DFT results

clean TiN (100) facet, reaction EtSH → SH* + C2H5* (EtSH = ethanethiol), lateral cell area: 1.16 nm² | r2SCAN+rVV10 | dTS(C–S) of the bond cleaved in the reaction: 2.51 Å | lower limit of the transition-state imaginary frequency: 281 cm^-1